Calculations on perovskite SrZrO3:Nb,N (1 Nb_Zr + 1 N_O per 8 f.u.) (stress-free P1 cell, most stable ordering found, pseudocubic frame with a ≤ b ≤ c) with PBEsol on r²SCAN+rVV10 geometries (remark: not checked against measurements) yield an a-axis Born effective charge averaged over the N atoms of -1.93 e, a site-averaged b-axis Born effective charge of nitrogen of -1.93 e and a mean Z*cc(N) of -5.55 e.